Simulation summary

the gas-phase reaction Al(CH3CH(CH3)O)Cl2 → AlHCl2 + CH3C(CH3)O
functional: ωB97M-V//PBE0-D3(BJ)
remark: not checked against measurements
reaction enthalpy ΔrH at T = 298 K: 175.7 kJ/mol

the gas-phase reaction VO(OiPr)3 + NH3 → VO(NH2)(OiPr)2 + iPrOH
functional: PBE0-D3(BJ)
remark: not checked against measurements
reaction enthalpy ΔHr at T = 298 K: 57.3 kJ/mol
entropy change of the reaction at 298 K and 1 bar: 53 J/(mol K)